First-principles data

Cd1 K1 O4 P1 (space group Cmcm, No. 63); DFT-r2SCAN; 3p orbital population per K atom (occupied states): 6.0; K 3p-band center vs. VBM (occupied states): -10.96 eV; 4d orbital population per Cd atom (occupied states): 9.9; Cd 4d-band center vs. VBM (occupied states): -6.53 eV; 3p orbital population per P atom (occupied states): 1.1; P 3p-band center vs. VBM (occupied states): -4.67 eV
Ge2 Pd8 Si1 (space group C2/m, No. 12); DFT-r2SCAN; average QTAIM charge of Pd: -0.24 e; average QTAIM charge of Ge: 0.50 e; average QTAIM charge of Si: 0.93 e
Cu1 Ga1 Ti4 (space group Cmmm, No. 65); DFT-r2SCAN; 3d orbital population per Ti atom (occupied states): 2.9; normalized first moment of the occupied Ti 3d projected density of states about EF: -1.42 eV; 3d orbital population per Cu atom (occupied states): 9.7; normalized first moment of the occupied Cu 3d projected density of states about EF: -3.32 eV; 4s orbital population per Ga atom (occupied states): 1.3; normalized first moment of the occupied Ga 4s projected density of states about EF: -6.83 eV
Au1 Ca1 In4 (space group Cmcm, No. 63); DFT-r2SCAN; enthalpy of formation: -0.4 eV/atom
Br1 In1 O1 (space group Pmmn, No. 59); r2SCAN+rVV10; electron effective mass along a: 0.25 mₑ; electron effective mass along the c axis: 0.31 mₑ; electron effective mass along [010]: 0.31 mₑ
Ca3Mg (space group P4/mmm); DFT-r2SCAN; bulk modulus B0: 21 GPa
Nb6 Ta5 W1 (space group Immm, No. 71); DFT-r2SCAN; unscreened plasma energy of the conduction electrons: 7.34 eV; lowest bare plasma energy over all polarisations: 6.77 eV; ħω of the lowest plasmon: 11.53 eV; −ε′/ε″ (633 nm): 0.10; fraction of incident sunlight absorbed by an opaque specimen: 32 %; VLT (10 nm film): 28 %
AlCrTe4 (space group P2/m); r2SCAN+rVV10; average Bader volume per Al atom: 7.7 Å^3; average Bader volume per Cr atom: 11.9 Å^3; average Bader volume per Te atom: 35.8 Å^3
C12H6Cl4 (space group C2/c, No. 15); r2SCAN+rVV10; electron effective mass along the c axis: 0.95 mₑ; electron effective mass along [010]: 1.8 mₑ
Y2Ag3BiS6 (space group C2/m); DFT-r2SCAN; conduction-band density-of-states effective mass: 1.1 mₑ; effective density of states in the conduction band at 300 K: 3e+19 cm^-3; energy separation between the two lowest conduction bands: 0.55 eV; effective mass of holes: 0.37 mₑ; hole DOS mass mdh: 1.3 mₑ; effective DOS Nv (T = 300 K): 3.9e+19 cm^-3
O1 Sc2 Sn1 (space group Pnma, No. 62); DFT-r2SCAN; net magnetization: 0.1 Bohr magnetons per atom
Au2 In1 Mg1 Sr1 (space group I-4m2, No. 119); DFT-r2SCAN; abs. cross section per particle volume (small sphere in water, 400–700 nm): 30 μm²/μm³; abs. cross section per particle volume (small sphere in water, 700–1350 nm): 4.3 μm²/μm³
Al1 Sb1 V6 (space group Pm-3, No. 200); DFT-r2SCAN; ε″ (interband, 3 eV): 19; ε″ (interband, 5 eV): 8.7
MnFeP2 (space group Pmn21); DFT-r2SCAN (remark: metallic, and in good metals electrons carry most of the heat); B/G: 0.93; speed of sound (longitudinal): 6.34 km/s; shear-wave speed cs: 4.22 km/s; Debye velocity: 4.61 km/s; T_Debye: 597 K; lower limit of lattice thermal conductivity: 1.6 W/(m·K)
BaPt2Ge (space group Pmmn); DFT-r2SCAN; shortest Pt–Ge bond length: 2.57 Å; shortest Ba–Pt bond length: 3.32 Å
Ba2 Si4 Sr3 (space group P21/c, No. 14); DFT-r2SCAN; slope of ln(magnetic moment) vs. ln(volume): -0.24; bulk modulus under hydrostatic loading: 33.6 GPa
Al3 Mg1 Y1 (space group Cmcm, No. 63); DFT-r2SCAN; plasma frequency: 4.01 eV; root mean square (RMS) electron velocity on the Fermi surface: 6.73 ×10⁵ m/s; ρ0 × λ: 22.3 ×10⁻¹⁶ Ω m²; plasma frequency along the direction where it is lowest: 1.90 eV; largest principal plasma frequency: 5.77 eV; ρ0λ along the best axis: 11.3 ×10⁻¹⁶ Ω m²
H1 O10 P3 Pr1 Rb1 (space group P-1, No. 2); DFT-r2SCAN; single-crystal elastic constant C44: 20.2 GPa; single-crystal elastic constant C55: 24.9 GPa; single-crystal elastic constant C66: 24.7 GPa; single-crystal elastic constant C14: 4.7 GPa; single-crystal elastic constant C15: -3.7 GPa; single-crystal elastic constant C16: -3.4 GPa
Ba2MoF8 (space group C2/m); r2SCAN+U shifted to the HSE06 gap; RI (long-wavelength limit): 1.54; electronic dielectric constant: 2.37; real refractive index (589 nm): 1.55; birefringence Δn at long wavelengths: 0.052; birefringence at 589 nm: 0.058; direct-transition absorption onset at α = 1 × 10⁴ cm⁻¹: 4.86 eV
H6 In1 N1 O6 P2 (space group P63mc, No. 186); r2SCAN+rVV10 shifted to the HSE06 gap; refractive index perpendicular to the c axis at 589 nm: 1.62; refractive index n in the crystallographic c direction at λ = 589 nm: 1.60
Sc9Sn3C2 (space group P-3m1); DFT-r2SCAN; DOS(EF): 0.69 per eV per atom
Pd2 Pt6 Rh1 (space group C2/m, No. 12); DFT-r2SCAN; average QTAIM charge of Rh: 0.27 e; average QTAIM charge of Pd: 0.12 e; average QTAIM charge of Pt: -0.08 e
KCaSbI6 (space group P312), 121Sb Mössbauer spectrum; r2SCAN+rVV10; Sb Mössbauer isomer shift with respect to InSb: -8.57 mm/s; Sb quadrupole interaction eQV_zz: 0.10 mm/s; EFG Vzz (Sb): -0.23 ×10²¹ V/m²; antimony electric field gradient (EFG) asymmetry parameter: 0.00
HfMoAg (space group P4/nmm); DFT-r2SCAN; ε″ (interband, 0.5 eV): 21; ε″ (interband, 0.75 eV): 19; ε″ (interband, 1 eV): 25; ε″ (interband, 1.25 eV): 26; ε″ (interband, 1.5 eV): 22; ε″ (interband, 2 eV): 27
CaNpCl6 (space group R-3); DFT-HSE06; computed smallest direct gap: 3.56 eV
Bi2CmO4I (space group P4/mmm, No. 123); DFT-r2SCAN; magnitude of the Cm spin magnetic moment with spin-orbit coupling: 6.32 μB
Co2 Cr1 Ru1 (space group P4/mmm, No. 123); DFT-r2SCAN; unscreened plasma energy of the conduction electrons: 4.47 eV; lowest bare plasma energy over all polarisations: 4.30 eV; ħω of the lowest plasmon: 21.90 eV; fraction of incident sunlight absorbed by an opaque specimen: 35 %; VLT (10 nm film): 9 %; energy width ΔE of the hyperbolic window: 0.00 eV
Ag2 Cd1 S4 Sn1 (space group Pmn21, No. 31); r2SCAN+rVV10; electron effective mass along the c axis: 0.14 mₑ; electron effective mass along a: 0.15 mₑ; electron effective mass along [010]: 0.16 mₑ
GdNiB5O10 (space group P21/c); r2SCAN+U; Ni quadrupolar coupling constant CQ (absolute value): 16.5 MHz; highest ν_NQR(Ni): 8.65 MHz
Ag1 Ba2 F2 O2 (space group I4/mmm, No. 139); DFT-r2SCAN; volume per atom: 18 Å³ per atom
In3 Ir1 Y4 (space group P4/mmm, No. 123); DFT-r2SCAN; enthalpy of formation: -0.7 eV/atom
Bi1 Mg2 Pd2 (space group P4/mbm, No. 127); DFT-r2SCAN; ε″ (interband, 0.5 eV): 39; ε″ (interband, 0.75 eV): 42; ε″ (interband, 1 eV): 70; ε″ (interband, 1.25 eV): 36; ε″ (interband, 1.5 eV): 28; ε″ (interband, 2 eV): 17